Computed values

1. clean AlN(10-10), surface Al atom (bonded to 3 N, and to Cl of the adsorbate; level with the adsorbate-free surface's top heavy atom; Al-N 1.84 to 1.95 Å, Al-adsorbate Cl 2.20 Å; one of 2 alike) beside intact adsorbed TaCl5, surface concentration Γ = 1.08 nm⁻²: r2SCAN ΔSCF on r2SCAN+rVV10 geometries (remark: its lab check passed, but had no case like this; partly dissociated, with a bond stretched by over 18%; its calibration, in a metal, may not carry over; at best metastable, as a reacted form is lower) Al 2p3/2 BE (vs. E<sub>vac</sub> of the adsorbate-free surface, one-point calibration to experiment) 78.69 eV
2. bare Al(111) slab, surface Al atom (bonded to 9 Al, and to Pt of the adsorbate; level with the adsorbate-free surface's top heavy atom) beside reacted Pt(MeCp)Me3 (split into C3H9Pt (on Al) and C6H7 (on Al)), surface concentration Γ = 0.91 nm⁻²: PBEsol ΔSCF on r2SCAN+rVV10 geometries (remark: its lab check passed, but had no case like this; other products may be lower) Al 2p3/2 core-level binding energy relative to E<sub>F</sub> (calibrated against one experimental peak) 72.74 eV, Al 2p3/2 CLS relative to the substrate component 0.10 eV